| crystal | case | theory | remark | E_rel vs. AbbA BaaB stacking [meV per unit cell] |
|---|---|---|---|---|
| bilayer of GaSe-type In2SeTe (Se-In-In-Te from the bottom) on GaSe-type In2SeTe (Te-In-In-Se from the bottom) midway between AbbA BaaB and AbbA CbbC stacking | sites lettered from the bottom, anions in capitals | HSE06-D3(BJ) on r²SCAN+rVV10 geometries | not checked against measurements; sensitive to the layer spacing, which this method didn't relax | 27.88 |